compound & case & method & remark & initial-state N 1s binding-energy shift from the perfect crystal (mean over 4 atoms 1.9 Å from the defect's centre) [eV] & initial-state N 1s binding-energy shift from the perfect crystal (one atom 3.2 Å from the defect's centre) [eV] \\
\hline
gallium nitride & Al substitutional on Ga (AlGa), q = 0 & r2SCAN meta-GGA & such values missed their lab check & -0.20 & -0.03 \\